* (Be, Ti)-codoped w-AlN with Be on 8.33% and Ti on 8.33% of cation sites, stress-free, one quasi-random Al40Be4Ti4N48 cell: HSE06 hybrid DFT (remark: not checked against measurements) lattice constant a 3.108 Å, lattice constant c 4.923 Å
* Sb + W system (two neutral atoms in free space), lowest electronic state found, head-on collision, by centre-of-mass energy: scalar-relativistic PBE0 (remark: not checked against measurements) distance of closest approach (at 300 eV) 0.993 Å, distance of closest approach (at 1000 eV) 0.744 Å, distance of closest approach (at 3000 eV) 0.549 Å
* As-doped SnO2 (P42/mnm, 6.25% of Sn sites substituted, 1.7×10²¹ cm⁻³), periodic array of neutral dopants, at the undoped r2SCAN lattice, no spin-orbit coupling: HSE06 on r2SCAN geometries (remark: this method missed its lab check) optical effective mass along c (undoped host with as many electrons in rigid bands) 0.376 m_e, optical effective mass perpendicular to c (undoped host with as many electrons in rigid bands) 0.463 m_e
* CaBe2Ge2-type As2Pt2Sr, r2SCAN structure: r2SCAN+SOC + Boltzmann transport with a constant mean free path (remark: not checked against measurements) transverse orbital magnetoresistance Δρ/ρ (averaged over three axes, with field times mean free path at 100 T nm) 1.7 %, transverse orbital magnetoresistance Δρ/ρ (averaged over three axes, with field times mean free path at 1000 T nm) 50 %, longitudinal orbital magnetoresistance Δρ/ρ (averaged over three axes, with field times mean free path at 100 T nm) 0.75 %, longitudinal orbital magnetoresistance Δρ/ρ (averaged over three axes, with field times mean free path at 1000 T nm) 12 %
* Rb-Au-In compound RbAu4In6 (P-6m2), r2SCAN structure: HSE06 + Boltzmann transport with a constant mean free path (remark: not checked against measurements) transverse orbital magnetoresistance Δρ/ρ (averaged over three axes, with field times mean free path at 100 T nm) 4.0 %, transverse orbital magnetoresistance Δρ/ρ (averaged over three axes, with field times mean free path at 1000 T nm) 83 %, longitudinal orbital magnetoresistance Δρ/ρ (averaged over three axes, with field times mean free path at 100 T nm) 1.5 %, longitudinal orbital magnetoresistance Δρ/ρ (averaged over three axes, with field times mean free path at 1000 T nm) 23 %
* clean Mo(110) surface, tetrakis(dimethylamido)molybdenum adsorbed on a full inhibitor layer of butanethiol (bound by BuSH → C4H9S* + ½ H2; 5.9 per nm²), less one molecule per cell,, 1.54 nm² cell, gas at 10 Pa: transition-state theory on r2SCAN+rVV10 (remark: not checked against measurements; its electronic state is in doubt; with estimated vibrations) log10 of the equilibrium fractional coverage by the intact molecule, ignoring reactions (250 °C) -10.6
* dissociation of adsorbed (CH3)3CNH2 into adsorbed CH3C(CH2)(CH3)NH2 and H on Mo/N-terminated β-Mo2N(001): rev-vdW-DF2 (remark: this method missed its lab check) activation barrier from the adsorbed reactant 0.65 eV, energy of the transition state relative to the gas-phase reactant -0.95 eV
* layered hexagonal AlN (layers constrained to be planar) co-doped with 2.08% Zn on the cation sublattice and 2.08% O on the anion sublattice, stress-free, one quasi-random Al47ZnN47O cell: r2SCAN+rVV10 (remark: not checked against measurements) energy relative to the wurtzite phase 219.5 meV per formula unit
* pristine MgO(100), Zr atom (bonded to 3 N and 5 C, and to O of the surface) of intact adsorbed ZrCp(NMe2)3, coverage 0.71 per nm²: PBEsol ΔSCF on r2SCAN+rVV10 geometries (remark: its lab check passed, but had no case like this; its calibration, in a metal, may not carry over; a bond of the surface opens; less sure for a transition metal in a compound) core-level Zr 3d5/2 binding energy (from the vacuum level of the adsorbate-free surface, calibrated to one measured line) 185.30 eV
* one Pb atom on free-standing monolayer 1T-PtS2 with two S vacancies, one in each face and as close as they can be, where it lands: r2SCAN+rVV10 (remark: this method missed its lab check) distance from the sheet's mid-plane 2.13 Å
* Al2O3 on In0.5Ga0.5As(001) with cation termination, Ga atom (bonded to 3 As at 2.39 to 2.42 Å; 3.1 Å from the defect's centre; 6.1 Å into the In0.5Ga0.5As from the interface) at an As vacancy (charge +1; 7.9 Å into the In0.5Ga0.5As from the interface) in a stack: HSE06 ΔSCF (remark: atoms' shifts narrowly missed their lab check; one small model of the interface; the alloy is an ordered stand-in) core-level Ga 2p binding-energy shift (relative to the same atom without the defect) 0.74 eV
* amorphous oxide with a metal composition of In:Ga:Zn = 1:2:1, Zn atom (bonded to 4 O; 3.86 Å from the defect) at an O vacancy holding one H (charge +1; as H on metal; the missing O was bonded to 1 In and 2 Ga; nearest metals Ga at 1.8 Å, In at 1.9 Å, Ga at 2.2 Å, Ga at 3.6 Å and Ga at 3.7 Å): LAK on r2SCAN geometries (remark: such values missed their lab check; a learned potential made the glass; includes a lasting rearrangement of the glass) quadrupole coupling C_Q of ⁶⁷Zn 37.5 MHz
* freestanding Hf0.5Zr0.5O2 membrane with (111) faces and 5 cation layers, derived from the polar oIII polymorph (Pca2_1), polar axis c, Hf and Zr in alternate planes, with 1 × (Cl⁻ added on the positive face and H⁺ added on the negative face) per 45 Å² cell: r2SCAN+rVV10 (remark: not checked against measurements) spacing between cation layers 1 and 2 (counted from the polarization's positive face) 2.952 Å, spacing between cation layers 2 and 3 (counted from the polarization's positive face) 2.944 Å, spacing between cation layers 3 and 4 (counted from the polarization's positive face) 2.951 Å, spacing between cation layers 4 and 5 (counted from the polarization's positive face) 2.937 Å
* acetic acid adsorbed on bare rutile TiO2(110), coverage 0.87 per nm², intact: r2SCAN+rVV10 (remark: at best metastable, as a reacted form is lower in r2SCAN+rVV10) deformation energy of the surface 0.50 eV, deformation energy of the adsorbate 0.33 eV, interaction energy of the deformed adsorbate and surface -2.39 eV, nonlocal dispersion term of the adsorption energy -0.27 eV
* 4H-SiC (P63mc) with N on 1.56% of the Si sites (7.6×10²⁰ cm⁻³), periodic array of neutral dopants, site beside 4 C (quasi-cubic), at the undoped r2SCAN lattice, lowest competing form, moved to the site beside 4 C (hexagonal), site symmetry m: r2SCAN meta-GGA (remark: not checked against measurements) energy relative to the preferred form with site symmetry m 0.02 eV, mean nearest-neighbor distance of N 1.807 Å, shortest nearest-neighbor distance of N 1.595 Å, longest nearest-neighbor distance of N 2.438 Å, displacement of N from the lattice site 0.34 Å, magnetic moment per dopant 1 μB
* Pt5Al3 (Pbam), r2SCAN structure, axes c < a < b: DFT (PBEsol) ballistic conductance per area (across the (111) plane) 0.349 ×10¹⁵ S/m²